{"formula": "(001)-oriented SnF₄ surface", "case": "ligand transfer F* + GeCl4 → Cl* + GeFCl3, which hands Cl to a top Sn atom (originally bonded to 6 F), 1.65 nm² cell", "xc": "transition-state theory on RPBE//r2SCAN+rVV10", "remark": "r2SCAN+rVV10 missed its lab check on barriers", "log10 of the rate of passing over the activation barrier in s⁻¹ per available site, gas reactant at 1 Torr, 150 °C": -19.4, "log10 of the rate of passing over the activation barrier in s⁻¹ per available site, gas reactant at 1 Torr, 250 °C": -15.6, "log10 of the rate of passing over the activation barrier in s⁻¹ per available site, gas reactant at 1 Torr, 350 °C": -13.0}
{"formula": "hydroxylated (0001) slab of wurtzite ZnO (bridging OH: 5.6 nm⁻²)", "case": "intact adsorbed SiH2I2, coverage 0.92 per nm²", "xc": "r2SCAN on r2SCAN+rVV10 geometries", "remark": "the slab has an unscreened polarization field; at best metastable, as a reacted form is lower; a bond of the surface opens", "vacuum level with the adsorbate relative to that of the adsorbate-free surface [eV]": 2.22}